Computed values

ilmenite-type LiNbO3 (R-3), (10-11) surface, 8.7 Å film | PBE | IP 7.32 eV
magnesium zinc telluride (MgZn2Te3), (100) slab, about 11 Å thick ({110} on the underlying cubic axes) | r2SCAN+D3(BJ) | IP 5.62 eV
rhombohedral NaNbO3 (11-20) (R3c, rhombohedral), 5.5 Å film | LDA | IP 5.96 eV
Zn2AsBr (11-20) (R3m, rhombohedral), 6.1 Å film | LDA | IP 5.59 eV